Computed values

Compound & Symmetry & Theory & Result & measured \\
\hline
Ti$_{3}$SnO$_{8}$ & No. 3 & r²SCAN & crystallographic density D$_{x}$ 5.07 g/cm3; signed distance to the hull of all other phases (positive above) 23 meV atom⁻¹; cohesive energy 6.28 eV/atom & - \\
LaZnAl & P63mc & r²SCAN & crystallographic density D$_{x}$ 5.35 g/cm3; signed distance to the hull of all other phases (positive above) 17 meV atom⁻¹; cohesive energy 3.46 eV/atom; total DOS at the Fermi energy 0.10 per eV per atom & - \\
Zr$_{2}$Te$_{3}$S$_{3}$ & No. 6 & r²SCAN+rVV10 & crystallographic density D$_{x}$ 5.26 g/cm3; signed distance to the hull of all other phases (positive above) 177 meV atom⁻¹; cohesive energy 4.64 eV/atom; total DOS at the Fermi energy 0.19 per eV per atom & - \\
hexagonal La$_{2}$O$_{3}$ & - & r²SCAN & crystallographic density D$_{x}$ 6.58 g/cm3; signed distance to the hull of all other phases (positive above) -446 meV atom⁻¹; cohesive energy 6.96 eV/atom & density 6.51 g/cm³ (approximate), cohesive energy 7.052 eV per atom (heats of formation) \\
InAlBi$_{2}$ & No. 122 & r²SCAN & crystallographic density D$_{x}$ 6.60 g/cm3; signed distance to the hull of all other phases (positive above) 2 meV atom⁻¹; cohesive energy 2.68 eV/atom; total DOS at the Fermi energy 0.00 per eV per atom & - \\
Ti$_{2}$Ga$_{3}$Al & No. 65 & r²SCAN & crystallographic density D$_{x}$ 5.96 g/cm3; signed distance to the hull of all other phases (positive above) 5 meV atom⁻¹; cohesive energy 4.06 eV/atom; total DOS at the Fermi energy 0.36 per eV per atom & - \\
LaAuCd & No. 189 & PBEsol & crystallographic density D$_{x}$ 10.23 g/cm3; signed distance to the hull of all other phases (positive above) -30 meV atom⁻¹; total DOS at the Fermi energy 0.81 per eV per atom & - \\
MgRuSn$_{4}$ & No. 140 & PBEsol & crystallographic density D$_{x}$ 7.81 g/cm3; signed distance to the hull of all other phases (positive above) -54 meV atom⁻¹; total DOS at the Fermi energy 0.25 per eV per atom & - \\
high-temperature Ru$_{2}$Ge$_{3}$ & - & r²SCAN & crystallographic density D$_{x}$ 9.14 g/cm3; signed distance to the hull of all other phases (positive above) 6 meV atom⁻¹; cohesive energy 5.17 eV/atom & Ru2Ge3 (orthorhombic, Pbcn): density 9.23 g/cm³ \\
DyPt2Ge2 & I4/mmm & r²SCAN+rVV10 & crystallographic density D$_{x}$ 12.76 g/cm3; signed distance to the hull of all other phases (positive above) 89 meV atom⁻¹; total DOS at the Fermi energy 0.51 per eV per atom & - \\
KCu$_{2}$VS$_{4}$ & No. 40 & r²SCAN+rVV10 & crystallographic density D$_{x}$ 3.35 g/cm3; signed distance to the hull of all other phases (positive above) -6 meV atom⁻¹; cohesive energy 4.26 eV/atom & - \\
Li$_{2}$PtO$_{2}$ & No. 71 & r²SCAN & crystallographic density D$_{x}$ 7.66 g/cm3; signed distance to the hull of all other phases (positive above) 27 meV atom⁻¹; cohesive energy 4.37 eV/atom & - \\
Ni3Sn-type Sc$_{3}$In & - & r²SCAN+rVV10 & crystallographic density D$_{x}$ 4.52 g/cm3; signed distance to the hull of all other phases (positive above) -25 meV atom⁻¹; cohesive energy 4.20 eV/atom; total DOS at the Fermi energy 0.76 per eV per atom & density 4.38 g/cm³ (hexagonal) \\
Ba2SrTi3O9 & Cmm2 & r²SCAN & crystallographic density D$_{x}$ 5.70 g/cm3; signed distance to the hull of all other phases (positive above) 6 meV atom⁻¹; cohesive energy 6.45 eV/atom & - \\
Pb2ZrTiO6 & I4mm & r²SCAN & crystallographic density D$_{x}$ 7.94 g/cm3; signed distance to the hull of all other phases (positive above) 30 meV atom⁻¹; cohesive energy 5.90 eV/atom & - \\
Bi4SeS2 & R-3m & LDA & crystallographic density D$_{x}$ 8.51 g/cm3; signed distance to the hull of all other phases (positive above) 32 meV atom⁻¹; total DOS at the Fermi energy 0.13 per eV per atom & - \\
NbO(AsO$_{4}$) & No. 9 & r²SCAN & crystallographic density D$_{x}$ 4.28 g/cm3; signed distance to the hull of all other phases (positive above) -45 meV atom⁻¹; cohesive energy 5.47 eV/atom & - \\
Ga$_{3}$O$_{3}$(AsO$_{4}$) & No. 160 & r²SCAN+rVV10 & crystallographic density D$_{x}$ 5.20 g/cm3; signed distance to the hull of all other phases (positive above) 26 meV atom⁻¹; cohesive energy 4.76 eV/atom & - \\
CeIr2P2 & P4/nmm & r²SCAN & crystallographic density D$_{x}$ 11.78 g/cm3; signed distance to the hull of all other phases (positive above) 12 meV atom⁻¹; cohesive energy 6.14 eV/atom; total DOS at the Fermi energy 0.52 per eV per atom & - \\
Mg$_{5}$VO$_{6}$ & No. 12 & r²SCAN & crystallographic density D$_{x}$ 3.94 g/cm3; signed distance to the hull of all other phases (positive above) 21 meV atom⁻¹; cohesive energy 5.36 eV/atom & - \\
BaCo$_{2}$N$_{2}$ & No. 140 & r²SCAN & crystallographic density D$_{x}$ 5.73 g/cm3; signed distance to the hull of all other phases (positive above) 36 meV atom⁻¹; cohesive energy 4.59 eV/atom; total DOS at the Fermi energy 0.21 per eV per atom & - \\
Dy$_{2}$BC & No. 63 & r²SCAN & crystallographic density D$_{x}$ 8.62 g/cm3; signed distance to the hull of all other phases (positive above) 159 meV atom⁻¹; total DOS at the Fermi energy 0.60 per eV per atom & - \\
ScPt$_{2}$In$_{2}$ & No. 59 & r²SCAN+rVV10 & crystallographic density D$_{x}$ 11.10 g/cm3; signed distance to the hull of all other phases (positive above) 20 meV atom⁻¹; cohesive energy 5.22 eV/atom; total DOS at the Fermi energy 0.46 per eV per atom & - \\
CaPbTe$_{2}$ & No. 141 & r²SCAN & crystallographic density D$_{x}$ 6.16 g/cm3; cohesive energy 3.56 eV/atom & - \\